First-principles data

DFT-LDA run on wz-AlN:Sr,Zr with 8.33% Sr and 8.33% Zr as percentages of all cation sites, zero stress, one Al₄₀Sr₄Zr₄N₄₈ SQS supercell, best unconstrained minimum-energy path found for switching 48 f.u. (remark: not checked against measurements) finished: switching barrier Eb = 74.1 meV per formula unit
GGA-PBEsol run on wz-GaN:Mg,W with 12.5% Mg and 4.17% W as percentages of all cation sites, fully relaxed, one Ga₄₀Mg₆W₂N₄₈ SQS, uniform switching through the layered hexagonal (P6_3/mmc) structure (remark: not checked against measurements) finished: switching barrier Eb = 314.7 meV per formula unit, ΔE between final and initial polarization states, E_final − E_initial, with dopants kept on their original sites = 5.4 meV per formula unit, spontaneous polarisation along c, taken as half the switched charge = 129.3 μC/cm²
r²SCAN run on polar orthorhombic (Pca21) HfO2 with La on 6.25% of the cation sites and Ta on 6.25% of the cation sites, (001) film at +2% biaxial strain, one quasi-random Hf28La2Ta2O64 cell, lowest unconstrained path found for polarization reversal in 32 formula units (remark: not checked against measurements; the path passes a structure below both polar states) finished: switching barrier Eb = 1.5 meV per formula unit
GGA-PBEsol run on polar orthorhombic (Pca21) Hf0.5Zr0.5O2 with Sn on 6.25% of the cation sites, (001) film at -2% biaxial strain, one quasi-random Hf15Zr15Sn2O64 cell, uniform polarization reversal through the tetragonal structure (remark: not checked against measurements) finished: switching barrier Eb = 60.2 meV per formula unit, ΔE between final and initial polarization states, E_final − E_initial, with dopants kept on their original sites = 0.9 meV per formula unit, spontaneous polarisation along c, taken as half the switched charge = 59.5 μC/cm²
HSE06 on r²SCAN+rVV10 geometries run on polar Pca2₁ Hf₀.₅Zr₀.₅O₂ with cation-site fractions of 3.12% Sr and 3.12% W, unstressed, a single quasi-random Hf₁₅Zr₁₅SrWO₆₄ supercell, uniform P reversal in which polar and spacer layers trade places (remark: not checked against measurements) finished: switching barrier Eb = 42.9 meV per formula unit
r²SCAN run on polar Pca2₁ ZrO₂ with cation-site fractions of 12.5% La and 6.25% W, stress-free, single Zr₂₆La₄W₂O₆₄ special quasirandom structure, collective polarization reversal through the Pbcm intermediate with oxygen crossing the cation planes (remark: not checked against measurements) finished: switching barrier Eb = 153.7 meV per formula unit, ΔE between final and initial polarization states, E_final − E_initial, with dopants kept on their original sites = -5.3 meV per formula unit, spontaneous polarisation along c, taken as half the switched charge = 75.7 μC/cm²
GGA-PBEsol run on w-Zn₀.₆₇Mg₀.₃₃O:Sr with Sr at 4.17% of cation sites, zero stress, one Zn₃₀Mg₁₆Sr₂O₄₈ SQS supercell, best unconstrained minimum-energy path found for switching 48 f.u. (remark: not checked against measurements) finished: switching barrier Eb = 49.3 meV per formula unit
HSE06 on r²SCAN+rVV10 geometries run on polar Pca2₁ HfO₂ with cation-site fractions of 3.12% Al and 3.12% P, cell relaxed to zero stress, single Hf₃₀AlPO₆₄ SQS, all units switched together via the tetragonal structure (remark: not checked against measurements; a more distorted form of the stress-free polar phase is lower; the tetragonal structure is distorted) finished: switching barrier Eb = 52.9 meV per formula unit
DFT-LDA run on polar orthorhombic (Pca21) HfO2 with N on 3.12% of the anion sites and compensating vacancies on 1.56% of the O sites, (111) film at 0% biaxial strain, Hf32O61N2 cell, uniform polarization reversal through the tetragonal structure (remark: not checked against measurements) finished: switching barrier Eb = 63.9 meV per formula unit, ΔE between final and initial polarization states, E_final − E_initial, with dopants kept on their original sites = 14.7 meV per formula unit, spontaneous polarisation along c, taken as half the switched charge = 52.6 μC/cm²
DFT-LDA run on wz-GaN:Li,P with 4.17% Li and 4.17% P as percentages of all cation sites, fully relaxed, one Ga₄₄Li₂P₂N₄₈ SQS, uniform switching through the layered hexagonal (P6_3/mmc) structure (remark: not checked against measurements) finished: switching barrier Eb = 449.4 meV per formula unit, ΔE between final and initial polarization states, E_final − E_initial, with dopants kept on their original sites = 2.2 meV per formula unit, spontaneous polarisation along c, taken as half the switched charge = 137.9 μC/cm²
HSE06 on r²SCAN+rVV10 geometries run on w-GaN:Gd with Gd at 33.3% of cation sites, (0001) film biaxially strained by +2%, one Ga₃₂Gd₁₆N₄₈ SQS, P reversal in 48 f.u., lowest path found, path unconstrained (remark: not checked against measurements) finished: switching barrier Eb = 42.4 meV per formula unit
r²SCAN run on ZrO₂ in the polar orthorhombic Pca2_1 structure with Al replacing 6.25% and Si replacing 3.12% of the cations, charge-balanced by vacancies on 1.56% of the O sites, stress-free, single Zr₂₉Al₂SiO₆₃ special quasirandom structure, collective polarization reversal through the Pbcm intermediate with oxygen crossing the cation planes (remark: not checked against measurements; the polar phase is strongly distorted) finished: switching barrier Eb = 154.1 meV per formula unit, ΔE between final and initial polarization states, E_final − E_initial, with dopants kept on their original sites = 8.4 meV per formula unit, spontaneous polarisation along c, taken as half the switched charge = 84.0 μC/cm²
r²SCAN run on HfO₂ in the polar orthorhombic Pca2_1 structure with N substituted on 1.56% and F on 1.56% of the anion sites, free of stress, Hf₃₂O₆₂NF per cell, coherent 180° polarization switching through the tetragonal (t) phase (remark: not checked against measurements) finished: switching barrier Eb = 86.0 meV per formula unit, ΔE between final and initial polarization states, E_final − E_initial, with dopants kept on their original sites = 2.1 meV per formula unit, spontaneous polarisation along c, taken as half the switched charge = 50.6 μC/cm²
GGA-PBEsol run on polar orthorhombic (Pca21) HfO2 with Gd on 6.25% of the cation sites and F on 3.12% of the anion sites, stress-free, one quasi-random Hf30Gd2O62F2 cell, uniform polarization reversal with the polar and spacer layers swapping roles (remark: not checked against measurements; another path to the same state is lower) finished: switching barrier Eb = 91.7 meV per formula unit
DFT-LDA run on w-ZnO:Ca with Ca at 8.33% of cation sites, (0001) thin film, in-plane biaxial strain -2%, one Zn₄₄Ca₄O₄₈ quasirandom supercell, homogeneous ferroelectric switching along the path through the planar h-BN-like configuration (remark: not checked against measurements) finished: switching barrier Eb = 321.2 meV per formula unit, ΔE between final and initial polarization states, E_final − E_initial, with dopants kept on their original sites = 0.1 meV per formula unit, spontaneous polarisation along c, taken as half the switched charge = 93.1 μC/cm²
r²SCAN run on w-AlN:Y with Y at 8.33% of cation sites, (0001) film biaxially strained by +2%, one Al₄₄Y₄N₄₈ SQS, P reversal in 48 f.u., lowest path found, path unconstrained (remark: not checked against measurements) finished: switching barrier Eb = 62.2 meV per formula unit
r²SCAN run on polar Pca2₁ phase of HfO₂ with 6.25 cat.% In and compensating vacancies on 1.56% of O sites, uniform cation-plane-crossing switching path through Pbcm (oxygen crosses), (001) film, ε_biax = -2%, one quasirandom Hf₃₀In₂O₆₃ cell (remark: not checked against measurements) finished: switching barrier Eb = 169.7 meV per formula unit, ΔE between final and initial polarization states, E_final − E_initial, with dopants kept on their original sites = 10.4 meV per formula unit, spontaneous polarisation along c, taken as half the switched charge = 68.3 μC/cm²
r²SCAN run on polar orthorhombic (Pca21) HfO2 with Tm on 12.5% of the cation sites and compensating vacancies on 3.12% of the O sites, stress-free, one quasi-random Hf28Tm4O62 cell, uniform polarization reversal with oxygen crossing the cation planes, through Pbcm (remark: not checked against measurements) finished: switching barrier Eb = 191.3 meV per formula unit, ΔE between final and initial polarization states, E_final − E_initial, with dopants kept on their original sites = 20.1 meV per formula unit, spontaneous polarisation along c, taken as half the switched charge = 70.4 μC/cm²
r²SCAN+rVV10 run on polar Pca2₁ phase of Hf₀.₅Zr₀.₅O₂ with 6.25 cat.% Li and compensating vacancies on 4.69% of O sites, zero stress, one Hf₁₅Zr₁₅Li₂O₆₁ SQS supercell, best unconstrained minimum-energy path found for switching 32 f.u. (remark: not checked against measurements; the polar phase is strongly distorted) finished: switching barrier Eb = 13.1 meV per formula unit
r²SCAN run on wz-AlN:Ca,Ge with 4.17% Ca and 4.17% Ge as percentages of all cation sites, zero stress, one Al₄₄Ca₂Ge₂N₄₈ SQS supercell, best unconstrained minimum-energy path found for switching 48 f.u. (remark: not checked against measurements) finished: switching barrier Eb = 84.6 meV per formula unit
DFT-LDA run on polar Pca2₁ HfO₂ with cation-site fractions of 6.25% Ba and 12.5% Nb, zero stress, one Hf₂₆Nb₄Ba₂O₆₄ SQS supercell, best unconstrained minimum-energy path found for switching 32 f.u. (remark: not checked against measurements; the saddle is unconfirmed) finished: switching barrier Eb = 23.6 meV per formula unit
DFT-LDA run on Mg-doped polar orthorhombic (Pca2_1) HfO₂ with Mg on 3.12% of cation sites, compensating vacancies on 1.56% and uncompensated vacancies on 1.56% of the O sites, stress-free, single Hf₃₁MgO₆₂ special quasirandom structure, collective polarization reversal through the Pbcm intermediate with oxygen crossing the cation planes (remark: not checked against measurements) finished: switching barrier Eb = 153.0 meV per formula unit, ΔE between final and initial polarization states, E_final − E_initial, with dopants kept on their original sites = 9.8 meV per formula unit, spontaneous polarisation along c, taken as half the switched charge = 66.2 μC/cm²
DFT-LDA run on wurtzite GaN with Fe on 4.17% of the cation sites, stress-free, one quasi-random Ga46Fe2N48 cell, uniform polarization reversal through the layered hexagonal structure (remark: not checked against measurements) finished: switching barrier Eb = 463.8 meV per formula unit, ΔE between final and initial polarization states, E_final − E_initial, with dopants kept on their original sites = 0.0 meV per formula unit
GGA-PBEsol run on polar orthorhombic (Pca21) HfO2 with Y on 6.25% of the cation sites and compensating vacancies on 1.56% of the O sites, (001) film at 0% biaxial strain, one quasi-random Hf30Y2O63 cell, uniform polarization reversal through the tetragonal structure (remark: not checked against measurements; the tetragonal structure is no minimum here, so the path may pass by others) finished: switching barrier Eb = 65.8 meV per formula unit, ΔE between final and initial polarization states, E_final − E_initial, with dopants kept on their original sites = 15.9 meV per formula unit, spontaneous polarisation along c, taken as half the switched charge = 49.5 μC/cm²